First-principles data

1. GePrSi (space group No. 74): r²SCAN mean Pr Bader volume 21.4 Å^3, mean Ge Bader volume 23.8 Å^3, mean Si Bader volume 21.7 Å^3
2. CuMg₂Zn (space group No. 123): r²SCAN calculated bandgap 0.00 eV